We ran r²SCAN on a neutral gallium-on-ruthenium antisite defect in RuPtGa2 [P4/mmm] (32-atom simulation cell) (remark: doubtful: the average over energy may be far from the value at the Fermi level itself, and can even change the other way) and found that its density of states within about 0.4 eV of the Fermi level is 0.324 states/eV per atom.
We ran r2SCAN+rVV10 on a manganese-for-niobium substitution in beta-W-type Nb3In (substitution level 1/24) and found that its density of states within about 0.4 eV of the Fermi level is 1.060 states/eV per atom, its spin polarisation near the Fermi level is -4.52 %, its net spin moment of the cell is 4.252 μB and its largest spin moment on one atom is 3.919 μB.
When a neutral vacancy on the tin sublattice (8-fold site) in In5Ga2Sn4 [C2/m] (33-atom simulation cell) is calculated with HSE06, the density of states within about 0.4 eV of the Fermi level is 0.414 states/eV per atom.
We ran r²SCAN on Ru2Si [Pnma] and found that its density of states within about 0.4 eV of the Fermi level is 0.741 states/eV per atom.
We ran HSE06 on a neutral vacancy on the germanium sublattice (site 1 of 3) in Ir5Ge7 [I4mm] (36-atom simulation cell) and found that its density of states within about 0.4 eV of the Fermi level is 0.261 states/eV per atom.
We ran SG4 on Hf4TaNb3N8 [Pm] and found that its density of states within about 0.4 eV of the Fermi level is 0.272 states/eV per atom.
We ran PBEsol on HfPd2Si2 [I4/mmm] and found that its density of states within about 0.4 eV of the Fermi level is 0.470 states/eV per atom.
When a neutral silicon-on-germanium antisite defect (site 2 of 2) in SnSi4C3Ge2 [P3m1] (30-atom simulation cell) is calculated with SCAN, the density of states within about 0.4 eV of the Fermi level is 0.135 states/eV per atom.
When a palladium-for-copper substitution (site 3 of 3) in TiCu3Zn4 [P4/mmm] (substitution level 1/12) is calculated with r²SCAN, the density of states within about 0.4 eV of the Fermi level is 0.502 states/eV per atom.
When HfSnTe4 [P3m1] is calculated with HSE12s, the density of states within about 0.4 eV of the Fermi level is 0.196 states/eV per atom.
We ran LDA on Zr6NO [R-3] and found that its density of states within about 0.4 eV of the Fermi level is 0.735 states/eV per atom.
We ran vdW-DF3-opt1 on 2H-TaS2 [P63/mmc] and found that its density of states within about 0.4 eV of the Fermi level is 0.655 states/eV per atom.